diffusion of the pair of substitutional Ta and a vacancy on Al sites along the (211) twin boundary in θ-CuAl2 by r²SCAN (remark: not checked against measurements) => ΔE_seg (reference: same defect in bulk CuAl₂, negative = segregation favored) -0.35 eV